Simulation summary

Compound  Symmetry  System  Functional  Remark  net spin moment [μB/atom]
iridium(IV) fluoride (IrF$_{4}$)  No. 43  (010)-oriented surface, film 11.9 angstroms in thickness  HSE06  -  0.36
Fe-In-Sn-Pb compound Fe$_{3}$InSnPb  No. 38  -  HSE06  -  1.40
AsSmTe(010) surface  No. 62  film 8.1 angstroms in thickness  PBEsol  -  1.83
YCoSb2  P4/nmm  (101) surface, 7.8 Å film  optB88-vdW  -  0.11
Ir5Rh4Co  P4/mmm  (101) surface, 10.6 Å film  PBEsol  -  0.14
Co-Ni-Cu compound Co$_{3}$NiCu$_{3}$  No. 160  -  PBEsol  -  0.77
MnBiSe2Br  -  (001) film, about 13 Å thick, with Sb for the outermost Bi  EV93  -  1.00
VH4O2ICl  Cm  -  MS-B86bl  not the ground state; doubtful: it relaxed to a cell whose proportions differ from the given one's by over 8%  0.33
copper manganese bismuth selenide CuMnBiSe$_{3}$  No. 11  (010)-oriented surface, film 5.9 angstroms in thickness  r2SCAN+rVV10  not the ground state  0.61
Mn-Ga-Al compound Mn$_{3}$Ga$_{2}$Al$_{2}$  No. 12  (100)-oriented surface, film 12.1 angstroms in thickness  PBEsol  -  1.01
NdAl2Ge2  No. 164  (11-20) facet, 4.2-Å-thick slab  PBEsol  -  0.72
TaRu2Fe  Fm-3m  (110) surface, 4.3 Å film  PBEsol  -  0.90